crystal & space group & method & energy of mixing from InAl5P2Bi4 and InAl5P2As4 in the Cm structure [meV/atom] \\
\hline
In$_2$Al$_{10}$P$_4$Bi$_3$As$_5$ & P1 & MACE-MPA-0 (machine-learned potential) & 28.38 \\